the gas-phase reaction HfCpCl3 + Si(CH3)(OSiH3)3 → Hf(CH3)CpCl2 + SiCl(OSiH3)3 (second reactant: a molecular model of a methyl; surface modeled: a low-k organosilicate) was studied in transition-state theory with Eckart tunneling on PBE0-D3(BJ)//ωB97X-D3(BJ) (remark: not checked against measurements; another of the model's groups binds in the highest saddle, which may lie too low), where its log10 of the rate constant in cm³ molecule⁻¹ s⁻¹ (100 °C, high-pressure limit) equals -41.0, its log10 of the rate constant in cm³ molecule⁻¹ s⁻¹ (200 °C, high-pressure limit) equals -36.2, its log10 of the rate constant in cm³ molecule⁻¹ s⁻¹ (300 °C, high-pressure limit) equals -33.0 and its log10 of the rate constant in cm³ molecule⁻¹ s⁻¹ (400 °C, high-pressure limit) equals -30.7.

the silyl-transfer reaction Sn(CH3)4 + SiH4 → Sn(SiH3)(CH3)3 + CH4 in the gas phase was studied in transition-state theory with Eckart tunneling on ωB97M-V//ωB97X-D3(BJ) (remark: not checked against measurements), where its log10 of the rate constant in cm³ molecule⁻¹ s⁻¹ (100 °C, high-pressure limit) equals -50.3, its log10 of the rate constant in cm³ molecule⁻¹ s⁻¹ (200 °C, high-pressure limit) equals -42.4, its log10 of the rate constant in cm³ molecule⁻¹ s⁻¹ (300 °C, high-pressure limit) equals -37.0 and its log10 of the rate constant in cm³ molecule⁻¹ s⁻¹ (400 °C, high-pressure limit) equals -33.2.

Within transition-state theory with Eckart tunneling on PW6B95-D3(BJ)//ωB97X-D3(BJ), the gas-phase oxidative addition Rh(Me-amd)(CO)2 + H2 → RhH2(Me-amd)(CO)2 (Me-amd: N,N'-dimethylacetamidinate) (remark: the same calculation in ωB97M-V missed its lab check on rates; may be far slower at low pressure) is found to have a log10 of the rate constant in cm³ molecule⁻¹ s⁻¹ (100 °C, high-pressure limit) of -24.6, a log10 of the rate constant in cm³ molecule⁻¹ s⁻¹ (200 °C, high-pressure limit) of -21.9, a log10 of the rate constant in cm³ molecule⁻¹ s⁻¹ (300 °C, high-pressure limit) of -20.2 and a log10 of the rate constant in cm³ molecule⁻¹ s⁻¹ (400 °C, high-pressure limit) of -18.9.

Within transition-state theory with Eckart tunneling on PW6B95-D3(BJ)//ωB97X-D3(BJ) (ωB97X-V for some structures), the bimolecular oxidative-addition reaction between Ru(C6H6)(g) and CH3OH(g) producing RuH(C6H6)(CH3O)(g) (remark: the same calculation in ωB97M-V missed its lab check on rates; needs a change of spin, so may be far slower; may be far slower at low pressure) is found to have a log10 of the rate constant in cm³ molecule⁻¹ s⁻¹ (100 °C, singlet path, high-pressure limit) of -15.2, a log10 of the rate constant in cm³ molecule⁻¹ s⁻¹ (200 °C, singlet path, high-pressure limit) of -15.1, a log10 of the rate constant in cm³ molecule⁻¹ s⁻¹ (300 °C, singlet path, high-pressure limit) of -15.0 and a log10 of the rate constant in cm³ molecule⁻¹ s⁻¹ (400 °C, singlet path, high-pressure limit) of -15.0.

Within transition-state theory with Eckart tunneling on PBE0-D3(BJ)//ωB97X-D3(BJ), the gas-phase reaction MoH2Cp2 + SiH3OSiOSiH3 → MoH(SiH(OSiH3)2)Cp2 (second reactant: a molecular model of a twofold Si, which is a silylene; surface modeled: silica) (remark: not checked against measurements) is found to have a log10 of the rate constant in cm³ molecule⁻¹ s⁻¹ (100 °C, high-pressure limit) of -14.3, a log10 of the rate constant in cm³ molecule⁻¹ s⁻¹ (200 °C, high-pressure limit) of -14.6, a log10 of the rate constant in cm³ molecule⁻¹ s⁻¹ (300 °C, high-pressure limit) of -14.8 and a log10 of the rate constant in cm³ molecule⁻¹ s⁻¹ (400 °C, high-pressure limit) of -14.9.

Within transition-state theory with Eckart tunneling on CCSD(T)//ωB97X-D3(BJ), MoCl4 + CH3OH → Mo(CH3O)Cl3 + HCl (gas-phase protonolysis) (remark: the same calculation in ωB97M-V missed its lab check on rates; its basis overbinds saddles with such heavy atoms, so the barrier is probably too low) is found to have a log10 of the rate constant in cm³ molecule⁻¹ s⁻¹ (100 °C, high-pressure limit) of -13.4, a log10 of the rate constant in cm³ molecule⁻¹ s⁻¹ (200 °C, high-pressure limit) of -13.4, a log10 of the rate constant in cm³ molecule⁻¹ s⁻¹ (300 °C, high-pressure limit) of -13.3 and a log10 of the rate constant in cm³ molecule⁻¹ s⁻¹ (400 °C, high-pressure limit) of -13.3.

Within transition-state theory with Eckart tunneling on PW6B95-D3(BJ)//ωB97X-D3(BJ), the gas-phase oxidative addition Ir(acac)(CO)2 + SiH2Cl2 → Ir(SiH2Cl)(acac)Cl(CO)2 (acac: acetylacetonate) (remark: the same calculation in ωB97M-V missed its lab check on rates; part of the path wasn't followed, so the barrier may be higher; may be far slower at low pressure) is found to have a log10 of the rate constant in cm³ molecule⁻¹ s⁻¹ (100 °C, high-pressure limit) of -26.8, a log10 of the rate constant in cm³ molecule⁻¹ s⁻¹ (200 °C, high-pressure limit) of -24.4, a log10 of the rate constant in cm³ molecule⁻¹ s⁻¹ (300 °C, high-pressure limit) of -22.8 and a log10 of the rate constant in cm³ molecule⁻¹ s⁻¹ (400 °C, high-pressure limit) of -21.6.

the gas-phase reaction HfCp2Cl2 + B(OH)(OSiH3)2 → Hf(OB(OSiH3)2)CpCl2 + CpH (second reactant: a molecular model of boron's hydroxyl; surface modeled: silica) was studied in transition-state theory with Eckart tunneling on PW6B95-D3(BJ)//ωB97X-D3(BJ) (remark: not checked against measurements; part of the path wasn't followed, so the barrier may be higher), where its log10 of the rate constant in cm³ molecule⁻¹ s⁻¹ (100 °C, high-pressure limit) equals -27.0, its log10 of the rate constant in cm³ molecule⁻¹ s⁻¹ (200 °C, high-pressure limit) equals -24.8, its log10 of the rate constant in cm³ molecule⁻¹ s⁻¹ (300 °C, high-pressure limit) equals -23.3 and its log10 of the rate constant in cm³ molecule⁻¹ s⁻¹ (400 °C, high-pressure limit) equals -22.3.

the silyl-transfer reaction InCl3 + SiHCl3 → In(SiCl3)Cl2 + HCl in the gas phase was studied in transition-state theory with Eckart tunneling on PBE0-D3(BJ)//ωB97X-D3(BJ) (remark: not checked against measurements), where its log10 of the rate constant in cm³ molecule⁻¹ s⁻¹ (100 °C, high-pressure limit) equals -32.1, its log10 of the rate constant in cm³ molecule⁻¹ s⁻¹ (200 °C, high-pressure limit) equals -28.4, its log10 of the rate constant in cm³ molecule⁻¹ s⁻¹ (300 °C, high-pressure limit) equals -26.0 and its log10 of the rate constant in cm³ molecule⁻¹ s⁻¹ (400 °C, high-pressure limit) equals -24.3.

Within transition-state theory with Eckart tunneling on ωB97M-V//ωB97X-D3(BJ), the gas-phase insertion pathway from PtCl2(CO)2 + SiF2 to Pt(SiClF2)Cl(CO)2 (remark: this method missed its lab check on rates; a lower saddle may exist; overstated, as the saddle lies below the reactants; may be far slower at low pressure) is found to have a log10 of the rate constant in cm³ molecule⁻¹ s⁻¹ (100 °C, high-pressure limit) of -14.3, a log10 of the rate constant in cm³ molecule⁻¹ s⁻¹ (200 °C, high-pressure limit) of -14.3, a log10 of the rate constant in cm³ molecule⁻¹ s⁻¹ (300 °C, high-pressure limit) of -14.3 and a log10 of the rate constant in cm³ molecule⁻¹ s⁻¹ (400 °C, high-pressure limit) of -14.3.

Within transition-state theory with Eckart tunneling on ωB97M-V//ωB97X-D3(BJ), the gas-phase abstraction Ni(EtCp)2 + H → Ni(cyclo[C(CHCH3)CHCHCHCH])(EtCp) + H2 (remark: not checked against measurements) is found to have a log10 of the rate constant in cm³ molecule⁻¹ s⁻¹ (100 °C, high-pressure limit) of -19.8, a log10 of the rate constant in cm³ molecule⁻¹ s⁻¹ (200 °C, high-pressure limit) of -18.1, a log10 of the rate constant in cm³ molecule⁻¹ s⁻¹ (300 °C, high-pressure limit) of -16.9 and a log10 of the rate constant in cm³ molecule⁻¹ s⁻¹ (400 °C, high-pressure limit) of -16.1.

Within transition-state theory with Eckart tunneling on PBE0-D3(BJ)//ωB97X-D3(BJ), Al(CH3)2Cl + CH3OH → Al(CH3O)(CH3)Cl + CH4 (gas-phase protonolysis) (remark: the same calculation in ωB97M-V missed its lab check on rates; overstated, as the saddle lies below the reactants) is found to have a log10 of the rate constant in cm³ molecule⁻¹ s⁻¹ (100 °C, high-pressure limit) of -10.9, a log10 of the rate constant in cm³ molecule⁻¹ s⁻¹ (200 °C, high-pressure limit) of -11.6, a log10 of the rate constant in cm³ molecule⁻¹ s⁻¹ (300 °C, high-pressure limit) of -12.0 and a log10 of the rate constant in cm³ molecule⁻¹ s⁻¹ (400 °C, high-pressure limit) of -12.3.

the gas-phase reaction HfCpCl3 + cyclo[NHSiH2NHSiH2] → Hf(cyclo[NSiH2NHSiH2])Cl3 + CpH (second reactant: a molecular model of a silazane ring of two Si; surface modeled: silicon nitride) was studied in transition-state theory with Eckart tunneling on PBE0-D3(BJ)//ωB97X-D3(BJ) (remark: not checked against measurements; a structure keeps a stray imaginary mode), where its log10 of the rate constant in cm³ molecule⁻¹ s⁻¹ (100 °C, high-pressure limit) equals -29.2, its log10 of the rate constant in cm³ molecule⁻¹ s⁻¹ (200 °C, high-pressure limit) equals -26.4, its log10 of the rate constant in cm³ molecule⁻¹ s⁻¹ (300 °C, high-pressure limit) equals -24.6 and its log10 of the rate constant in cm³ molecule⁻¹ s⁻¹ (400 °C, high-pressure limit) equals -23.2.

the gas-phase oxidative addition Ru(chd)(CO)2 + CH4 → RuH(CH3)(chd)(CO)2 (chd: 1,3-cyclohexadiene) was studied in transition-state theory with Eckart tunneling on r2SCAN-D4//ωB97X-D3(BJ) (remark: the same calculation in ωB97M-V missed its lab check on rates; may be far slower at low pressure), where its log10 of the rate constant in cm³ molecule⁻¹ s⁻¹ (100 °C, high-pressure limit) equals -22.3, its log10 of the rate constant in cm³ molecule⁻¹ s⁻¹ (200 °C, high-pressure limit) equals -20.4, its log10 of the rate constant in cm³ molecule⁻¹ s⁻¹ (300 °C, high-pressure limit) equals -19.1 and its log10 of the rate constant in cm³ molecule⁻¹ s⁻¹ (400 °C, high-pressure limit) equals -18.1.

the gas-phase protolysis NiCp2 + HCOOH → Ni(HCOO)Cp + CpH was studied in transition-state theory with Eckart tunneling on ωB97M-V//ωB97X-D3(BJ) (remark: this method missed its lab check on rates), where its log10 of the rate constant in cm³ molecule⁻¹ s⁻¹ (100 °C, high-pressure limit) equals -23.3, its log10 of the rate constant in cm³ molecule⁻¹ s⁻¹ (200 °C, high-pressure limit) equals -21.4, its log10 of the rate constant in cm³ molecule⁻¹ s⁻¹ (300 °C, high-pressure limit) equals -20.0 and its log10 of the rate constant in cm³ molecule⁻¹ s⁻¹ (400 °C, high-pressure limit) equals -19.1.

Within transition-state theory with Eckart tunneling on PBE0-D3(BJ)//ωB97X-D3(BJ), the gas-phase oxidative addition Ru(acac)2(CO) + NH3 → RuH(acac)2(NH2)(CO) (acac: acetylacetonate) (remark: the same calculation in ωB97M-V missed its lab check on rates; may be far slower at low pressure; the pair may be trapped as a complex) is found to have a log10 of the rate constant in cm³ molecule⁻¹ s⁻¹ (100 °C, high-pressure limit) of -41.8, a log10 of the rate constant in cm³ molecule⁻¹ s⁻¹ (200 °C, high-pressure limit) of -35.8, a log10 of the rate constant in cm³ molecule⁻¹ s⁻¹ (300 °C, high-pressure limit) of -31.8 and a log10 of the rate constant in cm³ molecule⁻¹ s⁻¹ (400 °C, high-pressure limit) of -28.9.

the gas-phase ligand exchange Cu(Me-amd) + AlH3 → CuH + AlH2(Me-amd) (Me-amd: N,N'-dimethylacetamidinate) was studied in transition-state theory with Eckart tunneling on PW6B95-D3(BJ)//ωB97X-D3(BJ) (remark: not checked against measurements; in ωB97M-V at 300 °C it's limited by collisions, so only an upper bound; overstated, as the saddle lies below the reactants; the pair may be trapped as a complex), where its log10 of the rate constant in cm³ molecule⁻¹ s⁻¹ (100 °C, high-pressure limit) equals -9.4, its log10 of the rate constant in cm³ molecule⁻¹ s⁻¹ (200 °C, high-pressure limit) equals -9.3, its log10 of the rate constant in cm³ molecule⁻¹ s⁻¹ (300 °C, high-pressure limit) equals -9.3 and its log10 of the rate constant in cm³ molecule⁻¹ s⁻¹ (400 °C, high-pressure limit) equals -9.2.

the gas-phase insertion NbH3Cp2 + SiH2 → NbH2(SiH3)Cp2 was studied in transition-state theory with Eckart tunneling on PW6B95-D3(BJ)//ωB97X-D3(BJ) (remark: the same calculation in ωB97M-V missed its lab check on rates; in ωB97M-V at 300 °C it's limited by collisions, so only an upper bound; overstated, as the saddle lies below the reactants; may be far slower at low pressure), where its log10 of the rate constant in cm³ molecule⁻¹ s⁻¹ (100 °C, high-pressure limit) equals -9.4, its log10 of the rate constant in cm³ molecule⁻¹ s⁻¹ (200 °C, high-pressure limit) equals -9.3, its log10 of the rate constant in cm³ molecule⁻¹ s⁻¹ (300 °C, high-pressure limit) equals -9.3 and its log10 of the rate constant in cm³ molecule⁻¹ s⁻¹ (400 °C, high-pressure limit) equals -9.2.

Within transition-state theory with Eckart tunneling on r2SCAN-D4//ωB97X-D3(BJ), the gas-phase oxidative addition Co(CO)3 + N2H4 → Co(NH2)2(CO)3 (remark: the same calculation in ωB97M-V missed its lab check on rates; may be far slower at low pressure) is found to have a log10 of the rate constant in cm³ molecule⁻¹ s⁻¹ (100 °C, high-pressure limit) of -17.2, a log10 of the rate constant in cm³ molecule⁻¹ s⁻¹ (200 °C, high-pressure limit) of -16.8, a log10 of the rate constant in cm³ molecule⁻¹ s⁻¹ (300 °C, high-pressure limit) of -16.4 and a log10 of the rate constant in cm³ molecule⁻¹ s⁻¹ (400 °C, high-pressure limit) of -16.1.

BCl3 + H2O2 → BCl2OOH + HCl (gas-phase protonolysis) was studied in transition-state theory with Eckart tunneling on PW6B95-D3(BJ)//ωB97X-D3(BJ) (remark: the same calculation in ωB97M-V missed its lab check on rates), where its log10 of the rate constant in cm³ molecule⁻¹ s⁻¹ (100 °C, high-pressure limit) equals -21.1, its log10 of the rate constant in cm³ molecule⁻¹ s⁻¹ (200 °C, high-pressure limit) equals -19.6, its log10 of the rate constant in cm³ molecule⁻¹ s⁻¹ (300 °C, high-pressure limit) equals -18.6 and its log10 of the rate constant in cm³ molecule⁻¹ s⁻¹ (400 °C, high-pressure limit) equals -17.8.

Within transition-state theory with Eckart tunneling on ωB97M-V//ωB97X-D3(BJ), the gas-phase protolysis Ti(N(CH3)2)4 + NH3 → Ti(N(CH3)2)3(NH2) + HN(CH3)2 (remark: this method missed its lab check on rates) is found to have a log10 of the rate constant in cm³ molecule⁻¹ s⁻¹ (100 °C, high-pressure limit) of -21.5, a log10 of the rate constant in cm³ molecule⁻¹ s⁻¹ (200 °C, high-pressure limit) of -20.0, a log10 of the rate constant in cm³ molecule⁻¹ s⁻¹ (300 °C, high-pressure limit) of -18.9 and a log10 of the rate constant in cm³ molecule⁻¹ s⁻¹ (400 °C, high-pressure limit) of -18.1.

the gas-phase insertion pathway from MoF6 + SiCl2 to Mo(SiCl2F)F5 was studied in transition-state theory with Eckart tunneling on PW6B95-D3(BJ)//ωB97X-D3(BJ) (remark: the same calculation in ωB97M-V missed its lab check on rates; may be far slower at low pressure), where its log10 of the rate constant in cm³ molecule⁻¹ s⁻¹ (100 °C, high-pressure limit) equals -18.4, its log10 of the rate constant in cm³ molecule⁻¹ s⁻¹ (200 °C, high-pressure limit) equals -17.5, its log10 of the rate constant in cm³ molecule⁻¹ s⁻¹ (300 °C, high-pressure limit) equals -16.9 and its log10 of the rate constant in cm³ molecule⁻¹ s⁻¹ (400 °C, high-pressure limit) equals -16.5.

Within transition-state theory with Eckart tunneling on PW6B95-D3(BJ)//ωB97X-D3(BJ), the ligand redistribution WCl5(g) + Si2H6(g) → WHCl4(g) + SiH3SiH2Cl(g) (remark: not checked against measurements; strong spin-orbit coupling is left out) is found to have a log10 of the rate constant in cm³ molecule⁻¹ s⁻¹ (100 °C, high-pressure limit) of -21.3, a log10 of the rate constant in cm³ molecule⁻¹ s⁻¹ (200 °C, high-pressure limit) of -19.9, a log10 of the rate constant in cm³ molecule⁻¹ s⁻¹ (300 °C, high-pressure limit) of -18.9 and a log10 of the rate constant in cm³ molecule⁻¹ s⁻¹ (400 °C, high-pressure limit) of -18.2.

Within transition-state theory with Eckart tunneling on PBE0-D3(BJ)//ωB97X-D3(BJ), the gas-phase ligand exchange Ir(acac)(cod) + BH3 → IrH(cod) + BH2OC(CH3)(CHC(CH3)(O)) (acac: acetylacetonate, cod: 1,5-cyclooctadiene) (remark: not checked against measurements; overstated, as the saddle lies below the reactants; the pair may be trapped as a complex) is found to have a log10 of the rate constant in cm³ molecule⁻¹ s⁻¹ (100 °C, high-pressure limit) of -9.3, a log10 of the rate constant in cm³ molecule⁻¹ s⁻¹ (200 °C, high-pressure limit) of -9.2, a log10 of the rate constant in cm³ molecule⁻¹ s⁻¹ (300 °C, high-pressure limit) of -9.3 and a log10 of the rate constant in cm³ molecule⁻¹ s⁻¹ (400 °C, high-pressure limit) of -9.6.

Within transition-state theory with Eckart tunneling on r2SCAN-D4//ωB97X-D3(BJ), the vapor-phase reaction of allyl(cyclopentadienyl)nickel with AlH3 yielding cyclopentadienylnickel hydride and AlH2(CH2CHCH2) (remark: not checked against measurements; in ωB97M-V at 300 °C it's limited by the products' separation, so only an upper bound; part of the path wasn't followed, so the barrier may be higher; needs a change of spin, so may be far slower; overstated, as the saddle lies below the reactants) is found to have a log10 of the rate constant in cm³ molecule⁻¹ s⁻¹ (100 °C, triplet path, high-pressure limit) of -20.9, a log10 of the rate constant in cm³ molecule⁻¹ s⁻¹ (200 °C, triplet path, high-pressure limit) of -17.8, a log10 of the rate constant in cm³ molecule⁻¹ s⁻¹ (300 °C, triplet path, high-pressure limit) of -15.7 and a log10 of the rate constant in cm³ molecule⁻¹ s⁻¹ (400 °C, triplet path, high-pressure limit) of -14.3.

Within transition-state theory with Eckart tunneling on r2SCAN-D4//ωB97X-D3(BJ), the gas-phase protolysis NbI5 + HCOOH → Nb(HCOO)I4 + HI (remark: the same calculation in ωB97M-V missed its lab check on rates; overstated, as the saddle lies below the reactants; another path may be far faster) is found to have a log10 of the rate constant in cm³ molecule⁻¹ s⁻¹ (100 °C, high-pressure limit) of -14.5, a log10 of the rate constant in cm³ molecule⁻¹ s⁻¹ (200 °C, high-pressure limit) of -14.5, a log10 of the rate constant in cm³ molecule⁻¹ s⁻¹ (300 °C, high-pressure limit) of -14.4 and a log10 of the rate constant in cm³ molecule⁻¹ s⁻¹ (400 °C, high-pressure limit) of -14.3.

Within transition-state theory with Eckart tunneling on PW6B95-D3(BJ)//ωB97X-D3(BJ), the gas-phase reaction Hf(CH3)2Cp2 + Si(OH)(OSiH3)3 → Hf(OSi(OSiH3)3)(CH3)Cp2 + CH4 (second reactant: a molecular model of a lone silanol; surface modeled: silica) (remark: not checked against measurements; overstated, as the saddle lies below the reactants) is found to have a log10 of the rate constant in cm³ molecule⁻¹ s⁻¹ (100 °C, high-pressure limit) of -17.6, a log10 of the rate constant in cm³ molecule⁻¹ s⁻¹ (200 °C, high-pressure limit) of -17.8, a log10 of the rate constant in cm³ molecule⁻¹ s⁻¹ (300 °C, high-pressure limit) of -17.9 and a log10 of the rate constant in cm³ molecule⁻¹ s⁻¹ (400 °C, high-pressure limit) of -17.9.

Within transition-state theory with Eckart tunneling on r2SCAN-D4//ωB97X-D3(BJ), the gas-phase abstraction SiHCl3 + Cl → SiCl3 + HCl (remark: overstated, as the saddle lies below the reactants) is found to have a log10 of the rate constant in cm³ molecule⁻¹ s⁻¹ (100 °C, high-pressure limit) of -10.7, a log10 of the rate constant in cm³ molecule⁻¹ s⁻¹ (200 °C, high-pressure limit) of -10.8, a log10 of the rate constant in cm³ molecule⁻¹ s⁻¹ (300 °C, high-pressure limit) of -10.8 and a log10 of the rate constant in cm³ molecule⁻¹ s⁻¹ (400 °C, high-pressure limit) of -10.9.

Within transition-state theory with Eckart tunneling on ωB97M-V//ωB97X-D3(BJ), the ligand redistribution AlF3(g) + SiH2I2(g) → AlF2I(g) + SiH2FI(g) (remark: not checked against measurements; overstated, as the saddle lies below the reactants) is found to have a log10 of the rate constant in cm³ molecule⁻¹ s⁻¹ (100 °C, high-pressure limit) of -13.8, a log10 of the rate constant in cm³ molecule⁻¹ s⁻¹ (200 °C, high-pressure limit) of -13.9, a log10 of the rate constant in cm³ molecule⁻¹ s⁻¹ (300 °C, high-pressure limit) of -14.0 and a log10 of the rate constant in cm³ molecule⁻¹ s⁻¹ (400 °C, high-pressure limit) of -14.0.

the bimolecular oxidative-addition reaction between Co(CO)3(g) and H2O(g) producing CoH(OH)(CO)3(g) was studied in transition-state theory with Eckart tunneling on PBE0-D3(BJ)//ωB97X-D3(BJ) (remark: the same calculation in ωB97M-V missed its lab check on rates; may be far slower at low pressure), where its log10 of the rate constant in cm³ molecule⁻¹ s⁻¹ (100 °C, high-pressure limit) equals -26.9, its log10 of the rate constant in cm³ molecule⁻¹ s⁻¹ (200 °C, high-pressure limit) equals -23.9, its log10 of the rate constant in cm³ molecule⁻¹ s⁻¹ (300 °C, high-pressure limit) equals -21.8 and its log10 of the rate constant in cm³ molecule⁻¹ s⁻¹ (400 °C, high-pressure limit) equals -20.3.

the gas-phase reaction Al(CH3CH(CH3)O)(CH3)2 + Si(O)(OSiH3)3 → Al(CH3CH(CH2)O)(CH3)2 + Si(OH)(OSiH3)3 (second reactant: a molecular model of a non-bridging oxygen, which is an Si-O radical; surface modeled: silica) was studied in transition-state theory with Eckart tunneling on PBE0-D3(BJ)//ωB97X-D3(BJ) (remark: not checked against measurements; in ωB97M-V at 300 °C it's limited by collisions, so only an upper bound; the pair has a much lower bound form, so the molecule may stay on the site instead; overstated, as the saddle lies below the reactants; the pair may be trapped as a complex), where its log10 of the rate constant in cm³ molecule⁻¹ s⁻¹ (100 °C, high-pressure limit) equals -9.6, its log10 of the rate constant in cm³ molecule⁻¹ s⁻¹ (200 °C, high-pressure limit) equals -9.5, its log10 of the rate constant in cm³ molecule⁻¹ s⁻¹ (300 °C, high-pressure limit) equals -9.5 and its log10 of the rate constant in cm³ molecule⁻¹ s⁻¹ (400 °C, high-pressure limit) equals -9.5.

the abstraction TiF4(g) + SiH3(g) → TiF3(g) + SiH3F(g) was studied in transition-state theory with Eckart tunneling on PW6B95-D3(BJ)//ωB97X-D3(BJ) (remark: not checked against measurements), where its log10 of the rate constant in cm³ molecule⁻¹ s⁻¹ (100 °C, high-pressure limit) equals -15.3, its log10 of the rate constant in cm³ molecule⁻¹ s⁻¹ (200 °C, high-pressure limit) equals -14.7, its log10 of the rate constant in cm³ molecule⁻¹ s⁻¹ (300 °C, high-pressure limit) equals -14.2 and its log10 of the rate constant in cm³ molecule⁻¹ s⁻¹ (400 °C, high-pressure limit) equals -13.9.